DFT results

compound & space group & case & theory & result \\
\hline
PbHgZnTe3 & #107 & pressurized to 2 GPa & HSE & calculated band gap E_g 0.00 eV \\
Y3CuAg2Mg3 & #189 & - & GGA-PBEsol & ΔH_f -0.26 eV per atom \\